Within ωB97X-D3(BJ), the reactant complex of the gas-phase oxidative addition IrCp + NH3 → IrH(NH2)Cp (in the S = 1 spin state) is found to have an entropy at 298 K and 1 bar relative to the separated reactants of -145.8 J/(mol K), a total Hirshfeld charge on the first reactant's atoms of -0.27 e and a net spin population on the first reactant's atoms of 1.92.